First-principles data

chlorine substituting for oxygen in amorphous indium gallium oxide with In:Ga = 1:1 by r²SCAN (remark: a learned potential made the glass; not checked against measurements) → standard deviation σ of the site-resolved reaction energies for filling oxygen vacancies of charge +2 from ½Cl2 to give defects of charge +1 with the Fermi level at the bottom of the conduction band 0.64 eV
chlorine-on-oxygen substitutional defect in In2O3 (amorphous) by DD-PBE0 (remark: a learned potential made the glass; not checked against measurements; the sites that gave a value needn't be typical) → standard deviation σ of the site-resolved reaction energies for filling oxygen vacancies of charge +2 from ½Cl2 to give defects of charge +1 with the Fermi level at the bottom of the conduction band 0.20 eV
nitrogen substituting for oxygen in amorphous indium gallium oxide with In:Ga = 1:5 by r²SCAN (remark: a learned potential made the glass; not checked against measurements, and a related check on crystals missed) → standard deviation σ of the site-resolved reaction energies for filling oxygen vacancies of charge 0 from ½N2 to give defects of charge -1 with the Fermi level at the bottom of the conduction band 0.56 eV
chlorine substituting for oxygen in amorphous gallium zinc oxide with Ga:Zn = 1:2 by DD-PBE0 (remark: a learned potential made the glass; not checked against measurements) → standard deviation σ of the site-resolved reaction energies for filling oxygen vacancies of charge 0 from ½Cl2 to give defects of charge +1 with the Fermi level at the bottom of the conduction band 0.13 eV, standard deviation σ of the site-resolved reaction energies for filling oxygen vacancies of charge +2 from ½Cl2 to give defects of charge +1 with the Fermi level at the bottom of the conduction band 0.38 eV